| formula | space group | case | theory | remark | result |
|---|---|---|---|---|---|
| Cs2NaBiF6 | P4/mmm | neutral Bi interstitial, 30-atom cell | GGA-PBEsol | doubtful: the moment doesn't fit the electron count, so bands are partly filled on this k-mesh | net spin moment of the cell 2.334 μB; largest spin moment on one atom 0.849 μB |
| Zn3SeTe2 | P3m1 | - | PET-MAD-S 1.6 (machine-learned potential) | - | elastic constant C44 23.27 GPa; Poisson's ratio (Hill average) 0.281; longitudinal speed of sound in a polycrystal 3.914 km/s; transverse speed of sound in a polycrystal 2.160 km/s; elastic Debye temperature 240.2 K |
| Ga2AlAs2P | I-4m2 | neutral As antisite on the Al site, 30-atom supercell, referenced to the pure elements | GGA-PBE | - | formation energy 2.33 eV |
| Ta2NbGe6 | C222 | - | LDA | - | density of states within about 0.4 eV of the Fermi level 0.337 states/eV per atom |
| BaZnOS(100) surface | Cmcm | film 9.8 angstroms in thickness | HSEsol | - | calculated smallest direct gap 3.211 eV |
| Li2NaHg | Fm-3m | - | GGA-PBEsol | - | volume 19.8 Å³ per atom |
| Cu3In2AlO6 | C2/m | (100) surface, 7.0 Å film | PBE+U+D3(BJ) | - | surface energy 2.06 J/m² |
| Al2BAs3(11-20) surface | P3m1 | film 5.7 angstroms in thickness | GGA-PBE | - | calculated band gap 0.16 eV |